Simulation summary

r2SCAN run on CrRh6Sn (P4/mmm, #123), substitutional Sb impurity at the Sn site, 1/4 substitution finished: average DOS within approximately ±0.4 eV of the Fermi level = 0.851 states/eV per atom, spin polarization P close to the Fermi level = 21.96 %, net μ_spin per cell = 4.501 μ_B, largest on-site spin moment = 2.363 μ_B